Ta₃Al₂C in P4₁32, no. 213, (001) slab, film 8.8 angstroms in thickness by WC (remark: doubtful: it includes the strain energy of another functional's geometry) -> surface energy γ 3.04 J m⁻²
MgHg3STe3 in Pm by DFT (PBEsol) -> shear modulus (VRH average) 12.89 GPa, Young's modulus E in the Hill approximation 35.04 GPa, highest Γ-point phonon frequency of the simulation cell 314.3 cm^-1, Poisson's ratio (Voigt–Reuss–Hill average) 0.359, aggregate compressional wave velocity V_P 2.935 km s⁻¹, transverse acoustic velocity v_T in polycrystalline form 1.375 km s⁻¹
Y₂Sc₂GeBiTe₂ in P2/m, no. 10 by HSE06 hybrid DFT -> average DOS within approximately ±0.4 eV of the Fermi level 0.287 states/eV per atom, shear modulus (VRH average) 40.06 GPa, Young's modulus E in the Hill approximation 99.54 GPa, energy of mixing ΔE_mix (reference states: Sc₄GeBiTe₂ and Y₄GeBiTe₂, both in space group P2/m) 40.21 meV/atom, Poisson's ratio (Voigt–Reuss–Hill average) 0.242, aggregate compressional wave velocity V_P 4.368 km s⁻¹
IrRhAl₄ in C2/m, no. 12 by MACE-MPA-0 (machine-learned potential) -> shear modulus (VRH average) 82.41 GPa, Young's modulus E in the Hill approximation 213.8 GPa, Poisson's ratio (Voigt–Reuss–Hill average) 0.297, aggregate compressional wave velocity V_P 6.029 km s⁻¹, transverse acoustic velocity v_T in polycrystalline form 3.240 km s⁻¹, Debye temperature (elastic) 444.7 K
SnPS₃ in R3̄, no. 148 by rev-vdW-DF2 -> directionally averaged hole effective mass (harmonic mean) 0.702 m_e
Ge3As2P in C2/m, sheet, 2 layers by PBEsol+D3(BJ) -> IP 4.95 eV
TaNbVW in F4̄3m, no. 216, (110) slab, film 11.2 angstroms in thickness by DFT-LDA -> average DOS within approximately ±0.2 eV of the Fermi level 1.235 states/eV per atom
TaNbP2 in C2 by PET-OMAD-S (machine-learned potential) -> shear modulus (VRH average) 100.2 GPa, Young's modulus E in the Hill approximation 255.4 GPa, Poisson's ratio (Voigt–Reuss–Hill average) 0.275
Mo2C in Pnnm by r²SCAN+SOC -> average DOS within approximately ±0.2 eV of the Fermi level 0.543 states/eV per atom
Rb₂BaSn₂Se₄ in C2/m, no. 12, (010) slab, film 8.5 angstroms in thickness by DFT (PBEsol) -> IP 3.82 eV
GaAl₂P₂Sb in I4̄m2, no. 119, (100) slab, film 6.0 angstroms in thickness by HLE16 -> IP 5.75 eV
Mg3Se2Te in Cc, (010) surface, 19.4 Å film by DFT-LDA -> IP 6.18 eV
La₃AuZn₂ in P4/mmm, no. 123 by DFT-LDA -> average DOS within approximately ±0.2 eV of the Fermi level 0.999 states/eV per atom
Ca₄IrZn in C2/c, no. 15, (001) slab, film 8.2 angstroms in thickness by DFT (PBEsol) -> average DOS within approximately ±0.2 eV of the Fermi level 0.879 states/eV per atom
HgIn₄P₄S in R3m, no. 160, (112̄0) slab, film 6.2 angstroms in thickness by r2SCAN meta-GGA -> IP 5.52 eV
BaCu2P2 in P4/nmm by DFT (PBEsol) -> calculated band gap 0.00 eV